Simulation summary

compound, symmetry, case, functional, remark, result
α-Sn, -, "As at a substitutional site, substitution level 1/32", DFT-r2SCAN, doubtful, DOS near E_F (about ±0.4 eV) 0.121 states/eV per atom
Zn2Mg2S3Se (11-20), P3m1, 7.9 Å thick, WC, -, EA 3.26 eV
EuO, Fm-3m, -, DFT-PBEsol, doubtful, DOS near E_F (about ±0.2 eV) 0.715 states/eV per atom; DOS spin polarization near E_F 83.00 %
SnHfS2Se2, P2/m, "neutral Se vacancy, in-plane strain: +0.5% biaxial, plane: (100), cell size: 24 atoms, μ_i = μ_i(pure element)", DFT (LDA), doubtful: it includes the strain energy of another functional's geometry, defect formation enthalpy ΔH_f 1.04 eV
GeSnSiN4, I212121, -, DFT-PBEsol, doubtful, orientationally averaged effective hole mass (harmonic average) 1.742 mₑ
Al2CaGe2 (11-20), P-3m1, 8.4 Å thick, DFT-PBE, -, E_vac − E_VBM 3.85 eV
ReMoS2Se2, Cm, "sheet, layer count 1", rev-vdW-DF2, doubtful, vacuum work function 4.93 eV
ordered GaP0.5As0.5, R3m, "Sn incorporated on the As sublattice (site 2 of 2), substitution level 1/8", DFT-PBE, "doubtful: the moment doesn't fit the electron count, so bands are partly filled on this k-mesh", net magnetic moment of the simulation cell (spin only) 0.555 Bohr magnetons; maximum spin magnetic moment on a single atom 0.082 Bohr magnetons
ordered TiGe0.25Si1.75, C2, "neutral Ge antisite on the Si site (site 4 of 5), calculated in a cell of 24 atoms", DFT-PBEsol, -, DOS near E_F (about ±0.4 eV) 0.367 states/eV per atom
InSbTe3, P-1, -, DFT-PBE, -, cell length a 4.405 Å; b-axis lattice constant 8.450 Å; lattice constant c 9.275 Å
NiMnTe2 (10-10), P-3m1, 6.9 Å thick, DFT-PBEsol, -, surface formation energy 0.51 J/m^2
Cd3HgZnTe5, Cm, -, DFT-PBEsol, -, cell length a 15.01 Å; b-axis lattice constant 4.528 Å; lattice constant c 11.10 Å; mass density 6.272 g/cc; average nearest-neighbor distance 2.738 Å; angle between the a and c axes of the conventional cell 119.4 deg
cubic double perovskite NbYBa2O6 (110), -, 5.9 Å thick, DFT-r2SCAN, -, EA 2.45 eV
SnGe2Si3N8, Pm, -, DFT-PBEsol, -, cell length a 7.891 Å; b-axis lattice constant 3.048 Å; lattice constant c 7.984 Å
ordered Ge0.5Si0.5O2 (010), Cmmm, 9.2 Å thick, DFT-PBEsol, -, EA 5.53 eV
Pt5NiGeSi5, Pm, -, SevenNet-0 (machine-learned potential), -, compression modulus 123 GPa